First-principles data

Task: estimate the HISS result for Ba2ZnGa4Ge3 (space group No. 115).
Answer: density of states N(E) averaged over approximately EF ± 0.4 eV 0.217 states/eV per atom

Task: estimate the LDA result for CaCu9Cd2 (space group No. 127).
Answer: density of states N(E) averaged over approximately EF ± 0.4 eV 0.347 states/eV per atom

Q: What does r²SCAN give for a neutral Mn-on-Y antisite in YMn2B2 (space group I4/mmm) (25-atom cell)?
A: The density of states N(E) averaged over approximately EF ± 0.4 eV is 0.451 states/eV per atom, the spin polarization ratio near the Fermi energy is -9.89 %, the total spin moment ms of the cell is 24.93 Bohr magnetons and the largest atomic spin magnetic moment is 4.414 Bohr magnetons.

Q: What does HSE give for SrHf14Si9 (space group Cm) (close pair)?
A: The density of states N(E) averaged over approximately EF ± 0.4 eV is 0.390 states/eV per atom.